- PdPt2In4 (R-3m, No. 166): DFT (r2SCAN) CIELAB lightness L* 81, CIE a* 0.00, b* 5, C*_ab 5
- K3CeSm3S8 (R-3m, No. 166): r²SCAN+rVV10 (remark: 4f levels left out) E_above_hull 34 meV atom⁻¹, ρ 3.77 g/cc
- YZnIn6 (P4/mmm, No. 123): DFT (r2SCAN) plasma energy 6.01 eV, rms electron group velocity at E_F 8.41 ×10⁵ m/s, ρλ 12.0 ×10⁻¹⁶ Ω m², smallest intraband plasma frequency 5.82 eV, maximum Drude plasma frequency 6.38 eV, product of bulk resistivity and mean free path (ρ_0λ) along the optimal axis 11.2 ×10⁻¹⁶ Ω m²
- Zn2Pt2O7 (Fd-3m): hybrid DFT (HSE06) largest magnitude of the magnetisation integrated over one O-centred atomic sphere 0.36 Bohr magnetons, largest magnitude of the magnetisation integrated over one Pt-centred atomic sphere 0.28 Bohr magnetons